DFT results

GGA-PBEsol gives B1 Si2 Ti6 (space group P6̄2m, hexagonal) a G-modulus of 109 GPa and a Young's modulus of elasticity of 266 GPa.
r2SCAN meta-GGA gives O9 Ti3 Y2 (space group Pnma, orthorhombic) a G-modulus of 101 GPa and a Young's modulus of elasticity of 256 GPa.
r2SCAN meta-GGA gives Pt1 Sn1 Y2 (space group P2₁/m, monoclinic) a G-modulus of 39 GPa and a Young's modulus of elasticity of 102 GPa.
r2SCAN+rVV10 predicts that Ga2 Ge1 Mg1 N4 (space group Pmn2₁, orthorhombic) has a G-modulus of 101 GPa and a Young's modulus of elasticity of 257 GPa.
r2SCAN meta-GGA predicts that H1 Ni2 O6 Te1 (space group P1, triclinic) has a G-modulus of 33 GPa and a Young's modulus of elasticity of 85 GPa.
r2SCAN meta-GGA predicts that Al1 Mo1 (space group P4/nmm, tetragonal) has a G-modulus of 111 GPa and a Young's modulus of elasticity of 276 GPa.
r2SCAN meta-GGA gives B1 Ir6 Zr2 (space group Fm3̄m, cubic) a G-modulus of 154 GPa and a Young's modulus of elasticity of 392 GPa.
r2SCAN meta-GGA predicts that Al1 Pt1 Ti1 (space group P6₃/mmc, hexagonal) has a G-modulus of 59 GPa and a Young's modulus of elasticity of 158 GPa.
r2SCAN meta-GGA gives Cd2 S4 Sn1 (space group I4̄2m, tetragonal) a G-modulus of 13 GPa and a Young's modulus of elasticity of 34 GPa.
GGA-PBEsol predicts that SrGe7P10 (space group P1) has a G-modulus of 26 GPa and a Young's modulus of elasticity of 65 GPa.
r2SCAN meta-GGA predicts that Ga1 Pt7 (space group Fm3̄m, cubic) has a G-modulus of 58 GPa and a Young's modulus of elasticity of 161 GPa.
r2SCAN+rVV10 predicts that Ba6 O8 Zr1 (space group Fm3̄m, cubic) has a G-modulus of 43 GPa and a Young's modulus of elasticity of 109 GPa.
r2SCAN+U gives Ba2 O8 V2 Zn1 (space group P2₁/c, monoclinic) a G-modulus of 28 GPa and a Young's modulus of elasticity of 75 GPa.
r2SCAN meta-GGA predicts that Bi2 Sn1 Zn1 (space group I4̄2d, tetragonal) has a G-modulus of 19 GPa and a Young's modulus of elasticity of 50 GPa.
r2SCAN+rVV10 gives SrAg3As2 (space group C2/m) a G-modulus of 26 GPa and a Young's modulus of elasticity of 69 GPa.
r2SCAN meta-GGA predicts that TlY3N2 (space group P63/mmc) has a G-modulus of 69 GPa and a Young's modulus of elasticity of 170 GPa.
r2SCAN meta-GGA gives ordered NbW₂.₅Mo₂.₅ (space group C2/m, monoclinic) a G-modulus of 128 GPa and a Young's modulus of elasticity of 332 GPa.
r2SCAN+rVV10 predicts that Co1 Fe6 Ge1 (space group R3̄m, rhombohedral) has a G-modulus of 72 GPa and a Young's modulus of elasticity of 190 GPa.
r2SCAN meta-GGA predicts that uranium trioxide (UO₃) (space group Pm3̄m, cubic) has a G-modulus of 66 GPa and a Young's modulus of elasticity of 174 GPa.
r2SCAN meta-GGA gives Tm2GaTe (space group Cmcm) a G-modulus of 45 GPa and a Young's modulus of elasticity of 111 GPa.
r2SCAN meta-GGA gives Ca2 Sr1 Zn1 (space group P4mm, tetragonal) a G-modulus of 14 GPa and a Young's modulus of elasticity of 34 GPa.
r2SCAN meta-GGA predicts that ordered Hf₀.₂₅Zr₀.₇₅N (space group P3̄m1, trigonal) has a G-modulus of 182 GPa and a Young's modulus of elasticity of 442 GPa.
r2SCAN+rVV10 predicts that Ag16 In15 Ru1 Se8 Te24 (space group P1, triclinic) has a G-modulus of 13 GPa and a Young's modulus of elasticity of 35 GPa.
r2SCAN+rVV10 gives WAl15Bi8As8 (space group C2) a G-modulus of 29 GPa and a Young's modulus of elasticity of 74 GPa.
r2SCAN+U gives huntite-type neodymium ferroborate a G-modulus of 56 GPa and a Young's modulus of elasticity of 152 GPa.
r2SCAN meta-GGA predicts that Dy5 Hf3 N8 (space group R3̄m, rhombohedral) has a G-modulus of 159 GPa and a Young's modulus of elasticity of 382 GPa.
r2SCAN meta-GGA predicts that HoMnAl (space group Imma) has a G-modulus of 53 GPa and a Young's modulus of elasticity of 128 GPa.
r2SCAN+U gives Er2 Np1 O6 (space group P4₂/mnm, tetragonal) a G-modulus of 67 GPa and a Young's modulus of elasticity of 177 GPa.
r2SCAN+rVV10 predicts that Cl1 O3 Se1 Tb1 (space group Pnma, orthorhombic) has a G-modulus of 21 GPa and a Young's modulus of elasticity of 55 GPa.
r2SCAN+rVV10 predicts that ordered CdTe₀.₇₅Se₀.₂₅ (space group I4̄2m, tetragonal) has a G-modulus of 14 GPa and a Young's modulus of elasticity of 37 GPa.
r2SCAN+rVV10 predicts that C-type lanthanum oxide has a G-modulus of 42 GPa and a Young's modulus of elasticity of 113 GPa.
r2SCAN meta-GGA predicts that ordered Y₅Ge₁.₅Si₁.₅ (space group P6̄2m, hexagonal) has a G-modulus of 56 GPa and a Young's modulus of elasticity of 135 GPa.